1. BaS2Se in C2/c: HSE06 computed VBM–CBM gap 1.6 eV